Calculated properties

formula	symmetry	case	method	remark	result
HfWO4 (hafnium tungsten oxide)	Cmmm	(010) facet, thickness t = 6.9 Å	WC	doubtful: it includes the strain energy of another functional's geometry	specific surface energy 0.99 J m-2
Na4SiO4 (tetrasodium orthosilicate)	P-1	neutral Na vacancy (site 1 of 4), 36-site supercell	r²SCAN	-	total magnetization of the cell 1 μ_B; largest atomic spin magnetic moment 0.139 μ_B